crystal; symmetry; method; average volume per atom [Å³ per atom]
LaAlSi; P-6m2, hexagonal; DFT-r2SCAN; 23.1